DFT-r2SCAN run on C (Fd-3m), in compression along [110], other stresses relaxed finished: C–C distance for the most elongated neighbor pair under 22% compressive strain = 1.525 angstrom, C–C distance for the most elongated neighbor pair under 22.8% compressive strain = 1.527 angstrom, C–C distance for the most elongated neighbor pair under 24% compressive strain = 1.534 angstrom, C–C distance for the most elongated neighbor pair under 24.5% compressive strain = 1.537 angstrom, C–C distance for the most elongated neighbor pair under 25% compressive strain = 1.547 angstrom, C–C distance for the most elongated neighbor pair under 26% compressive strain = 1.599 angstrom